First-principles data

When the (10-10) surface plane of Ta4W2Mo3 (space group No. 164) (3.9 Å thick layer) is calculated with DFT (PBEsol), the surface energy σ is 3.38 J/m^2.